Computed values

Formula & System & Functional & Remark & Result \\
\hline
subsurface interstitial S under the Ni-terminated δ-Ni$_2$Si(100) surface & axes b < a < c, 1.9 S atoms/nm², most stable site 2.15 to 4.3 Å deep & rev-vdW-DF2 & a host atom moved far off its site; metastable, as a structure with a displaced host atom lies over 1 eV lower & height h of S above the top atoms of the bare surface -4.77 angstrom; d$_{min}$(S–Ni) 2.06 angstrom; S Bader charge -0.68 e \\
S absorbed interstitially below the stepped Ru(10$\bar{1}$5) surface & 1.0 S atoms/nm², most stable site up to 2.15 Å deep & rev-vdW-DF2 & a host atom moved far off its site; metastable, as a structure with a displaced host atom lies lower & height h of S above the top atoms of the bare surface -2.15 angstrom; d$_{min}$(S–Ru) 2.16 angstrom; S Bader charge -0.40 e \\